Task: estimate the r2SCAN result for CdHgZn2S4 (Cm) (-1.2% biaxial strain in the (010) plane).
Answer: V/N 22.3 Å³ per atom